tantalum tungsten oxide (TaWO4) in Cm, #8, ultrathin sheet, 2-layer
functional: rVV10
calculated VBM–CBM gap: 0.00 eV

(110) half-Heusler LuPtSb surface, t_film = 13.7 Å
functional: HLE17
calculated VBM–CBM gap: 0.00 eV

CuS in F-43m
functional: GAM
calculated VBM–CBM gap: 0.00 eV

intermetallic Pt8PdCu2 in C2/m, #12
functional: HISS
calculated VBM–CBM gap: 0.00 eV

BSeS in P-1, #2
functional: DD-r2SCANH
calculated VBM–CBM gap: 3.62 eV

ZrGe in Pnma, (110) surface, 3.4 Å film
functional: DFT-r2SCAN
calculated VBM–CBM gap: 0.00 eV
measured: bulk ZrGe (Pnma): band gap = 0 eV (metallic, no gap)

intermetallic Ti4MoAl3 in I4/mmm, #139
functional: DFT-PBEsol
calculated VBM–CBM gap: 0.00 eV

calcium ruthenium oxide (CaRu2O6) in P-31m, #162, (11-20)-oriented surface, t_film = 10.4 Å
functional: DFT-HSE06
calculated VBM–CBM gap: 0.52 eV

V3SiC in Cmcm, #63
functional: r2SCAN+rVV10
calculated VBM–CBM gap: 0.00 eV

Ca4AlSn3 in I4/mcm, (101) surface, 5.3 Å film
functional: DFT-HSE06
calculated VBM–CBM gap: 0.00 eV

(100) In4AlP2Sb3 surface in C2, #5, t_film = 9.7 Å
functional: HSE12s+SOC
calculated VBM–CBM gap: 1.33 eV

(100) intermetallic Ir3Co surface in Imm2, #44, t_film = 8.1 Å
functional: HSE12s
calculated VBM–CBM gap: 0.00 eV